Computed values

1. Y2GaGe [P21/m]: r2SCAN meta-GGA dNN(Ga–Ge) 2.60 Å, dNN(Y–Ge) 3.00 Å
2. VRuIr2 [P4/mmm]: r2SCAN meta-GGA ruthenium electric field gradient (Vzz) -0.48 ×10²¹ V/m²
3. K2CrF8 [C2/m]: r2SCAN meta-GGA n-type DOS effective mass 19 m_e, electron effective density of states (Nc) at 300 K 2e+21 per cm³, energy separation to the next conduction band of the same spin 0.00 eV, energy offset to the CBM of the other spin channel 0.78 eV, mh 29 m_e, m*_DOS,h 14 m_e
4. pyrite iron(II) disulfide [Pa-3]: GW (G0W0@r2SCAN) calculated smallest direct band-gap energy Eg,dir 1.06 eV, QP renormalization factor Z_VBM 0.67, QP weight at the CBM 0.78
5. Ca4AuBi2 [R-3m], Mössbauer signal from 197Au nuclei: r2SCAN+rVV10 Mössbauer quadrupole splitting of gold 0.02 mm/s
6. Mn3FeN4 [I-42m]: r2SCAN meta-GGA magnon stiffness 495 meV Å², magnetic exchange stiffness (Aex) 16 pJ/m
7. Tm5Ir4Ge10 [P4/mbm], Mössbauer signal from 193Ir nuclei: r2SCAN meta-GGA Mössbauer quadrupole splitting of iridium -1.59 mm/s, iridium electric field gradient (Vzz) -9.53 ×10²¹ V/m², asymmetry parameter of the electric field gradient at Ir 0.71
8. double perovskite Sr2CoNbO6 [Fm-3m], at T = 600 K: r2SCAN+U wavenumber below which vibrational modes carry 50% of the heat current 148 1/cm, wavenumber below which vibrational modes carry 90% of the heat current 398 1/cm
9. Sc2FeAgC [P4/mmm]: r2SCAN with spin–orbit coupling Fe orbital magnetic moment (spin quantization axis along c) 0.050 μB, m_orb(Fe) for M ∥ a 0.024 μB
10. CrPd5Au2 [I4/mmm], 197Au Mössbauer spectrum: r2SCAN meta-GGA Mössbauer quadrupole splitting of gold 1.02 mm/s, gold electric field gradient (Vzz) 9.49 ×10²¹ V/m², asymmetry parameter of the electric field gradient at Au 0.24
11. Cd3O2S [Cc], S on the Cd site, at (0, 0.08, 0), Wyckoff 4a: r2SCAN with HSE06 band edges (remark: further charges may be stable) (4+/2+) thermodynamic transition level below the conduction band edge 0.27 eV
12. AuSn [P21/m]: r2SCAN meta-GGA gold electric field gradient (Vzz) 7.06 ×10²¹ V/m², asymmetry parameter of the electric field gradient at Au 0.69, size of the Au NMR quadrupolar coupling CQ 93.4 MHz, frequency of the uppermost Au NQR line 50.2 MHz